Calculated properties

Crystal & Symmetry & Method & Remark & Result \\
\hline
Cmcm ZrSi2(010) on F-43m ZnSe(100), fit 2 & - & r2SCAN+rVV10 & this method failed a lab check: work of separation & interface separation energy 1.63 J m-2 \\
monolayer GeS on ZrTe2 & - & r2SCAN+rVV10 & - & unrelaxed W_sep 0.285 J m-2; interlayer spacing at the contact 3.36 angstrom; contact work function 5.01 eV; VL shift on addition of the two-dimensional layer -0.0379 eV \\
C2/m Pt₃Si(110) deposited on R3̄ ScCl₃(0001) & - & r2SCAN+rVV10 & - & minimum distance across the interface d_min 2.95 angstrom; interface dipole 0.593 eV \\
Er₂OsAl₃ & P6₃/mmc, no. 194 & r2SCAN & 4f moments left out & magnetic moment per atom 0.00 Bohr magnetons per atom \\
Im3̄m Fe(110) deposited on P4/mmm PdHg(111) & - & r2SCAN+rVV10 & - & interface separation energy 3.11 J m-2; minimum distance across the interface d_min 2.38 angstrom; ΔΦ (Fe relative to PdHg) 0.533 eV \\
R-3m Bi(0001) on Pm-3m ScPt3(110) & - & r2SCAN+rVV10 & - & interface separation energy 2.50 J m-2; minimum distance across the interface d_min 2.78 angstrom; ΔΦ (Bi relative to ScPt₃) -0.671 eV \\
Fm3̄m ThN(100) deposited on P4mm PbTiO₃(100) & - & r2SCAN+rVV10 & - & minimum distance across the interface d_min 2.41 angstrom; interface dipole -1.14 eV \\
F4̄3m BeTe(111)B deposited on P3̄m1 La₂O₃(0001), lattice match 2 & - & r2SCAN+rVV10 & - & interface separation energy 1.33 J m-2; minimum distance across the interface d_min 1.48 angstrom; interface dipole 0.953 eV \\
Cmcm Sr₃Sn₂O₇(100) with a P4/mbm V₃B₂(100) overlayer & - & r2SCAN+rVV10 with HSE06 band edges & this method failed a lab check: a barrier's change between two metals on one substrate & n-type Schottky barrier height -0.183 eV; p-type Schottky barrier height 4.31 eV \\
P3̄m1 La₂O₃(0001) deposited on C2/c BiVO₄(111̄) & - & r2SCAN+rVV10 & - & interface separation energy 0.712 J m-2; minimum distance across the interface d_min 2.15 angstrom; interface dipole -0.123 eV \\
Sr2AlSbO6 & Fm-3m & a fit to the RPA's screening (on r2SCAN's bands) & - & inverse screening length 1.49 Å⁻¹ \\
I4/mmm TiAl₃(001) deposited on F4̄3m GaAs(110) & - & r2SCAN+rVV10 & this method failed a lab check: work of separation & interface separation energy 2.04 J m-2 \\
Ru₂Si/CdS(0001̄) Schottky junction & - & r2SCAN & - & interface energy per unit area 1.46 J m-2 \\
R3̄m Bi(011̄2) deposited on P2₁/c La₂SiO₅(100) & - & r2SCAN+rVV10 & this method failed a lab check: work of separation & interface separation energy 0.501 J m-2 \\
Pmmn Cu3Al(001) on I41/amd Mo2N(100) & - & r2SCAN+rVV10 & - & interface separation energy 3.03 J m-2; minimum distance across the interface d_min 2.16 angstrom; ΔΦ (Cu₃Al relative to Mo₂N) 0.905 eV \\
P4̄3m Cu₃TaS₄(100) with a Fm3̄m Al(100) overlayer & - & r2SCAN+rVV10 with HSE06 band edges & this method failed a lab check: a barrier's change between two metals on one substrate & n-type Schottky barrier height 0.923 eV; p-type Schottky barrier height 1.92 eV \\
R3̄m PtCoO₂(011̄2) deposited on I4̄2d ZnGeAs₂(101) & - & r2SCAN+rVV10 & this method failed a lab check: work of separation & interface separation energy 1.32 J m-2 \\
Imma SiB3(110) on P-4m2 InGaP2(100) [zincblende (110)] & - & r2SCAN+rVV10 with HSE06 band edges & - & band offset VBM(SiB₃) − VBM(InGaP₂) -0.369 eV; band offset CBM(SiB₃) − CBM(InGaP₂) 0.0400 eV \\
Fm-3m Ir(110) on I4/mmm Sr2TiO4(001), fit 2 & - & r2SCAN+rVV10 with HSE06 band edges & this method failed a lab check: a barrier's change between two metals on one substrate & n-type Schottky barrier height 0.425 eV; p-type Schottky barrier height 3.11 eV \\
In(101)/orthorhombic perovskite-type LaGaO₃(120) & - & r2SCAN+rVV10 & this method failed a lab check: a work of adhesion's change between two substrates & work of interfacial separation per unit area 0.730 J m-2; interfacial work of adhesion (bounded above by 2γ of the metal) 0.732 J m-2; θ_c 65.4 ° \\
Pm3̄m YPd₃(110) deposited on Fm3̄m Co₂MnGa(110) & - & r2SCAN+rVV10 & - & interface separation energy 3.72 J m-2; minimum distance across the interface d_min 2.53 angstrom; ΔΦ (YPd₃ relative to Co₂MnGa) -0.328 eV \\
interface of β-AlIn₀.₂₅Ga₀.₇₅O₃ with β-(Al₀.₂₅Ga₀.₇₅)₂O₃, (001) orientation, at the in-plane lattice constant of β-Ga₂O₃ & - & a dielectric-dependent hybrid with spin–orbit coupling & - & band offset CBM(β-(Al0.25Ga0.75)2O3) − CBM(β-AlIn0.25Ga0.75O3) -0.166 eV; computed band gap E_g of β-AlIn₀.₂₅Ga₀.₇₅O₃ 5.71 eV; computed band gap E_g of β-(Al0.25Ga0.75)2O3 5.39 eV \\
Pnma NaMgF₃(010) deposited on P6₃mc ZnO(112̄0) & - & r2SCAN+rVV10 & - & interface separation energy 1.53 J m-2; minimum distance across the interface d_min 2.00 angstrom; interface dipole -0.905 eV \\
interface of InP with MgSe, (110) orientation, at the in-plane lattice constant of InP & - & HSE06 with spin–orbit coupling & this method failed a lab check: barrier for electrons & band offset CBM(MgSe) − CBM(InP) 0.751 eV \\
P6₃/mmc Ti₂AlN(0001) deposited on Cmce KO(111) & - & r2SCAN+rVV10 & - & minimum distance across the interface d_min 3.46 angstrom; interface dipole 2.81 eV \\
single-layer GaTe on a ZrTe₂ electrode & - & r2SCAN+rVV10 with HSE06 band edges & this method failed a lab check: a barrier's change between two contacts, against spectra & n-type Schottky barrier height 1.36 eV; p-type Schottky barrier height 0.761 eV \\
R3̄m CdCN₂(011̄2) deposited on Pmc2₁ AlGaN₂(100) [wurtzite (11-20)] & - & r2SCAN+rVV10 & - & interface separation energy 1.36 J m-2; minimum distance across the interface d_min 1.89 angstrom; interface dipole -0.695 eV \\
P4̄m2 HgCdTe₂(100) [zincblende (110)] deposited on R3̄m Ba₃V₂O₈(011̄2) & - & r2SCAN+rVV10 & - & interface separation energy 0.435 J m-2; minimum distance across the interface d_min 2.21 angstrom; interface dipole 0.857 eV \\
P6/mmm VB₂(101̄2) deposited on Pm3̄m Ti₃InN(100) & - & r2SCAN+rVV10 & - & interface separation energy 4.67 J m-2; minimum distance across the interface d_min 1.99 angstrom; ΔΦ (VB₂ relative to Ti₃InN) 0.185 eV \\
Ti₄GeN₃ & P6₃/mmc, no. 194 & r2SCAN & - & W_adh with Al(111) (DFT, r²SCAN) 0.79 J m-2 \\
vertical BN/GeS heterostructure of monolayers & - & r2SCAN+rVV10 with HSE06 band edges & - & band offset CBM(BN) − CBM(GeS) 1.98 eV \\
I41/a CaMoO4(001) on Fm-3m CaTe(100) & - & r2SCAN+rVV10 with HSE06 band edges & - & band offset VBM(CaMoO₄) − VBM(CaTe) -4.09 eV; band offset CBM(CaMoO₄) − CBM(CaTe) -1.29 eV \\